PBEsol gives PbSnSSe (space group R3m) (remark: without LO-TO splitting) an ω_max(Γ) of 185 cm⁻¹. LDA predicts that In2Al3P2As3 (space group R3m) (remark: without LO-TO splitting) has an ω_max(Γ) of 432 cm⁻¹. PBEsol predicts that BaLa2ZrO6 (space group P21/c) (remark: without LO-TO splitting) has an ω_max(Γ) of 673 cm⁻¹. PET-OMat-S (machine-learned potential) predicts that Co3Ni2 (space group C2/m) (remark: without LO-TO splitting) has an ω_max(Γ) of 258 cm⁻¹. PET-OMat-S (machine-learned potential) gives IrWO5 (space group Amm2) (remark: without LO-TO splitting) an ω_max(Γ) of 923 cm⁻¹. PBEsol predicts that RuNiGe2 (space group Pmn21) (remark: without LO-TO splitting) has an ω_max(Γ) of 313 cm⁻¹. LDA gives CoCuAl3 (space group P3m1) (remark: without LO-TO splitting) an ω_max(Γ) of 388 cm⁻¹. PBE predicts that TiPdSi2 (space group P21/m) (remark: without LO-TO splitting) has an ω_max(Γ) of 437 cm⁻¹. SevenNet-0 (machine-learned potential) predicts that HfTi2N2O (space group I4mm) (remark: without LO-TO splitting) has an ω_max(Γ) of 572 cm⁻¹. PBEsol predicts that RuCoNi (space group P3m1) (remark: without LO-TO splitting) has an ω_max(Γ) of 275 cm⁻¹. MACE-MPA-0+D3(BJ) (machine-learned potential) gives Sn3Se2S4 (space group P-1) (remark: without LO-TO splitting) an ω_max(Γ) of 301 cm⁻¹. PET-OMat-S (machine-learned potential) gives MgGeN2 (space group P3m1) (remark: without LO-TO splitting) an ω_max(Γ) of 787 cm⁻¹. SevenNet-0 (machine-learned potential) predicts that Au3Cd2 (space group C2/m) (remark: without LO-TO splitting) has an ω_max(Γ) of 120 cm⁻¹. SevenNet-l3i5 (machine-learned potential) gives NbSiC2 (space group P63mc) (remark: without LO-TO splitting) an ω_max(Γ) of 718 cm⁻¹. PET-OMAD-S (machine-learned potential) gives InTaS2Se2 (space group P21/c) (remark: without LO-TO splitting) an ω_max(Γ) of 341 cm⁻¹. PET-MAD-S 1.6 (machine-learned potential) predicts that TiMo2RuN2 (space group Imm2) (remark: without LO-TO splitting) has an ω_max(Γ) of 513 cm⁻¹. EAM (force field) predicts that PdNi (space group P-6m2) (remark: without LO-TO splitting) has an ω_max(Γ) of 248 cm⁻¹. MACE-MPA-0+D3(BJ) (machine-learned potential) predicts that Bi3AsSe6 (space group Cm) (remark: without LO-TO splitting) has an ω_max(Γ) of 209 cm⁻¹. PBE gives In5P4As (space group I-4m2) (remark: without LO-TO splitting) an ω_max(Γ) of 313 cm⁻¹. EAM (force field) predicts that Fe4Ni (space group C2/m) (remark: without LO-TO splitting) has an ω_max(Γ) of 370 cm⁻¹. PBEsol gives MoCrAl (space group I4mm) (remark: without LO-TO splitting) an ω_max(Γ) of 363 cm⁻¹. PBE gives BiRuO3 (space group R3c) (remark: without LO-TO splitting) an ω_max(Γ) of 520 cm⁻¹. PET-OMAD-S (machine-learned potential) gives Si3GeSn2 (space group Imm2) (remark: without LO-TO splitting) an ω_max(Γ) of 433 cm⁻¹. PBE+D3(BJ) predicts that CeOS (space group P3m1) (remark: without LO-TO splitting) has an ω_max(Γ) of 444 cm⁻¹.